DFT results

formula; case; theory; remark; result
6-atom Fe cluster on β-Si3N4(10-10) with 4.5 NH2 and 4.5 NH per nm²; putative global minimum, unreacted with the surface; DFT (PBEsol); "the same calculation in r2SCAN+rVV10 missed its lab check; may include a change of the surface itself; rests on an intact structure that is metastable against reacting with the surface"; "per-atom dissociation energy of the supported cluster into isolated adatoms 2.39 eV; ΔE for detaching one adatom to infinite separation on the surface 2.74 eV"
a 2-atom Ru cluster on Si(100)-(2×1), with one Cl on each dimer atom; lowest form found, including any reaction with the surface; DFT (PBEsol); "the same calculation in r2SCAN+rVV10 missed its lab check; an atom lies within the surface; the lowest form lies wholly beneath the top layer; it reacts with the surface, and a lower structure may well be missing"; "per-atom dissociation energy of the supported cluster into isolated adatoms 0.49 eV; energy per metal atom referenced to the bulk phase of the metal 0.92 eV; energy released per atom on forming the adsorbed cluster from free gas-phase atoms (positive if exothermic) 6.84 eV"
2-atom Bi cluster on bare distorted cubic TaN(100); putative global minimum, unreacted with the surface; RPBE; "the same calculation in r2SCAN+rVV10 missed its lab check; a soft, vacancy-free slab, unlike the real crystal"; "per-atom dissociation energy of the supported cluster into isolated adatoms 0.28 eV; ΔE for detaching one adatom to infinite separation on the surface 0.57 eV"